DFT results

- bare Mo(110) versus amorphous Si3N4 with 4.3 NH2 and 4.3 NH per nm², initial uptake of bis(acetylacetonato)dioxomolybdenum after the inhibitor aniline (100 Pa; a layer with a one-molecule gap in each cell wherever it stays), precursor at 10 Pa: transition-state theory on r2SCAN+rVV10 (no better than guessing on published processes) (remark: this method missed its lab check on sticking probabilities; first steps on ideal surfaces, not a film's selectivity; one patch of a glass that a learned potential made; the slab has a lower form; this approach missed its lab check on selectivity; uptake on Mo(110) may be too high; uptake on Si3N4 may be too low) log10 of the uptake rate on Mo(110) over that on Si3N4 (150 °C) 1.2, log10 of the uptake rate on Mo(110) over that on Si3N4 (250 °C) 2.2, log10 of the uptake rate on Mo(110) over that on Si3N4 (350 °C) 3.0